Calculated properties

| Formula | Symmetry | Case | Method | Remark | Activation energy for N-vacancy-mediated diffusion at equilibrium under V-rich conditions, referenced to the most stable site [eV] | Equilibrium activation energy Q for diffusion via N vacancies in the N-rich limit, measured from its lowest-energy site [eV] |
|---|---|---|---|---|---|---|
| VN | P-6m2 | Pt impurity, rich limits set by the pure elements or spontaneous vacancies, ignoring other compounds | DFT-r2SCAN | this method missed its lab check; may not be converged with the cell's size; this route is in doubt | 4.61 | 12.74 |